Calculated properties

Q: What does HSE06 level and multiphonon plus radiative capture, with detailed balance give for Ba in Al6Ga30N36?
A: The temperature position of the DLTS peak is 720 K.

Q: What does HSE06 level and multiphonon plus radiative capture, with detailed balance give for beryllium in AlN?
A: The temperature position of the DLTS peak is 395 K.

Task: estimate the HSE06 level and multiphonon plus radiative capture, with detailed balance result for Mg in Al10Ga26N36.
Answer: temperature position of the DLTS peak 184 K

Q: What does HSE06 level and multiphonon plus radiative capture, with detailed balance give for AlN with the Li–O pair defect?
A: The temperature position of the DLTS peak is 582 K.

Q: What does HSE06 level and multiphonon plus radiative capture, with detailed balance give for strontium in Al₃₀Ga₆N₃₆?
A: The temperature position of the DLTS peak is 761 K.